Computed values

* amorphous In-Ga-O with In:Ga = 1:5, O atom (bonded to 3 Ga; 3.91 Å from the defect) at an O vacancy (charge +2; the missing O was bonded to 1 In and 2 Ga; nearest metals Ga at 2.2 Å, Ga at 2.4 Å, Ga at 2.8 Å, Ga at 2.8 Å and In at 2.9 Å): r2SCAN (remark: such values missed their lab check; a learned potential made the glass; the sign means little, as η is near 1) quadrupole coupling C_Q of ¹⁷O 4.84 MHz, field-gradient asymmetry η 0.91